With r2SCAN+rVV10, we obtain for the etch step (*Si)SiF3 + HCl(g) → *SiH + SiClF3(g) (HCl breaking the last Si-Si back bond) on Si(111) with a monolayer of H (one on each outermost Si atom) (simulation box with 1.15 nm² in-plane area) a Si-Cl distance at the transition state (a bond that the reaction forms) of 2.51 Å, a Si-H distance at the transition state (a bond that the reaction forms) of 1.84 Å, a chlorine–hydrogen separation in the transition state for the bond that breaks of 1.68 Å, a TS bond distance of the Si–Si bond cleaved in the reaction of 2.61 Å and a TS imaginary frequency (lower bound) of 777 cm^-1.
Calculations on the etch step (*O)3SiF + HCl(g) → (*O)2SiClF + *OH (HCl breaking the Si-O back bond) on a-SiO2 with a free-OH surface coverage of 1.4 groups/nm² (at the Si atom initially bonded to one F (1.58 Å) and three O (1.63, 1.63, 1.65 Å), 1.65 Å bond cleaved, 1.45 nm² surface cell) with r2SCAN+rVV10 (remark: one patch of a glass that a learned potential made; one site of one small amorphous model; other bonds change too; the surface is metastable, as it has a lower form) yield a Si-Cl distance at the transition state (a bond that the reaction forms) of 2.59 Å, a O-H distance at the transition state (a bond that the reaction forms) of 1.06 Å, a chlorine–hydrogen separation in the transition state for the bond that breaks of 1.73 Å and a silicon–oxygen separation in the transition state for the bond that breaks of 1.92 Å.